DFT results

ReZrSe₄ [P-1, #2] by vdW-DF3-opt1 => density of states N(E) averaged over approximately EF ± 0.4 eV 0.490 states/eV per atom
InCo₂Y [Pmma, #51], (001) surface, 7.1 Å thick layer by PBEsol => density of states N(E) averaged over approximately EF ± 0.2 eV 1.345 states/eV per atom, spin polarisation near the Fermi level -44.53 %, largest on-site spin moment 1.320 Bohr magnetons
Ni₂CaSiAs [I4mm, #107], (100) surface, 7.9 Å thick layer by r2SCAN-L => work function Φ 4.07 eV
AgNa₂P [Cmcm, #63], Cd_Na, 1 of 16 replaced by r²SCAN => a-axis lattice constant 8.580 Å, lattice parameter b 7.071 Å, lattice constant c 5.604 Å, average distance from the dopant site to its 15 nearest neighbors 3.300 Å, per-atom volume change ΔV/V0 -0.958 %
chalcopyrite silver gallium sulfide, B_Ga, 1 of 8 replaced by HSE06 => calculated largest energy gap near the Fermi level 2.390 eV, calculated E_LUMO − E_HOMO 2.390 eV; vs measured: undoped AgGaS2 (I-42d): band gap 2.7 eV
WMoS2Se2 [C2/m], sheet, 2 layers by rVV10 => EA 4.63 eV
Sn₂Cs₂O₃ [R-3m, #166], V_O⁰, 28-atom host supercell, chemical potentials taken from the elemental phases by PBEsol => formation enthalpy 3.86 eV
Sn₅Ge₄Si [Cm, #8], V_Sn⁰ (site 5 of 5), 30-atom host supercell, chemical potentials taken from the elemental phases by PBEsol => formation enthalpy 2.19 eV